DFT results

orthorhombic Ca$_4$TiAs$_4$ [P2$_1$2$_1$2$_1$, #19]
functional: r2SCAN meta-GGA
net moment: 0.00 μB/atom

monoclinic Ba$_2$RuO$_6$ [C2/m, #12]
functional: r2SCAN meta-GGA
remark: the magnetic order is undecided
net moment: 0.29 μB/atom

HfZr2N4 [I-42d]
functional: r2SCAN meta-GGA
net moment: 0.00 μB/atom

tetragonal DyFeC [P4$_2$/mmc, #131]
functional: r2SCAN meta-GGA
remark: 4f moments left out
net moment: 0.00 μB/atom

orthorhombic vanadium(III) phosphate [Cmcm, #63]
functional: r2SCAN+U
net moment: 0.00 μB/atom

GaV3Mo16S32 [P-43m]
functional: r2SCAN meta-GGA
net moment: 0.19 μB/atom

tetragonal Ba$_3$RuNb$_4$O$_{14}$F [P4bm, #100]
functional: r2SCAN meta-GGA
net moment: 0.00 μB/atom

monoclinic CuCd$_2$O$_3$ [C2/c, #15]
functional: r2SCAN+U
net moment: 0.00 μB/atom

orthorhombic Cu$_3$WO$_5$ [Pmma, #51]
functional: r2SCAN+U
net moment: 0.00 μB/atom

monoclinic Ba$_2$LuO$_3$(O$_2$) [C2/m, #12]
functional: r2SCAN meta-GGA
remark: the magnetic order is undecided
net moment: 0.12 μB/atom

trigonal MnAg$_6$O$_2$ [P$\bar{3}$m1, #164]
functional: r2SCAN+rVV10
net moment: 0.00 μB/atom

tetragonal Fr$_5$BiH$_2$ [I4/mcm, #140]
functional: r2SCAN+rVV10
net moment: 0.00 μB/atom

orthorhombic Ga$_2$ZrO$_5$ [Cmcm, #63]
functional: r2SCAN meta-GGA
net moment: 0.00 μB/atom

HfTc3O8 [Cm]
functional: r2SCAN meta-GGA
net moment: 0.00 μB/atom

monoclinic CoPd$_2$Au$_6$Cd$_9$ [C2/m, #12]
functional: r2SCAN meta-GGA
net moment: 0.00 μB/atom

SiO2 [Pn-3m]
functional: r2SCAN meta-GGA
net moment: 0.00 μB/atom